Calculated properties

Crystal  Case  Theory  Remark  Shortest lattice parameter of the pseudocubic cell [Å]  Median of the three pseudocubic lattice parameters [Å]  Largest pseudocubic lattice parameter [Å]
P42/nmc Hf0.5Zr0.5O2 containing 6.25 cation% La, compensating O vacancies on 1.56% and further uncompensated O vacancies on 1.56% of the O sites  relaxed lattice parameters and positions (zero stress), one Hf15Zr15La2O62 SQS, no configurational averaging  GGA-PBEsol  not checked against measurements; the tetragonal cell is distorted, and is tetragonal only on average; the atoms moved further after the cell was relaxed, which leaves some stress  5.097  5.104  5.185